Calculated properties

BNbO4 in F-43m by GGA-PBEsol => low-frequency dielectric constant 5
cubic TiRuAl<sub>2</sub> in F-43m, cubic by SCAN => average volume per atom 14 Å^3/atom
orthorhombic Y<sub>2</sub>AlSi<sub>2</sub> in Immm, orthorhombic, biaxially strained by +0.5% in the (001) plane by PET-OMAD-S (machine-learned potential) => lowest zone-center optical phonon frequency (negative if imaginary) 140.4 cm^-1
cubic LiMgAs in F-43m, cubic by GGA-PBEsol => Voigt–Reuss–Hill shear modulus 37.27 GPa, aggregate Young's modulus Y (VRH) 89.22 GPa, second-order elastic constant C<sub>11</sub> 96.70 GPa, second-order elastic constant C<sub>12</sub> 25.20 GPa, second-order elastic constant C<sub>44</sub> 38.33 GPa